Calculated properties

formula	space group	theory	compression modulus [GPa]	measured
tetragonal PbAlAsSe	#123	PET-OMat-S (machine-learned potential)	56	-
wurtzite InP	-	PET-MAD-S 1.6 (machine-learned potential)	65	InP (F-43m): bulk modulus 72.7 GPa
tetragonal AgPt₂YO₄	#139	MACE-MPA-0 (machine-learned potential)	171	-
tetragonal ordered Ru₂As₀.₅P₀.₅	#99	PET-OMat-S (machine-learned potential)	227	-
tetragonal YPbPO	#123	DFT-PBE	75	-
rhombohedral HfTi₄Al₂N₇	#160	MACE-MPA-0 (machine-learned potential)	235	-
Mg3SeTe2	P3m1	PET-OMAD-S (machine-learned potential)	37	-
Cd2SSe	P-4m2	DFT-PBE	49	-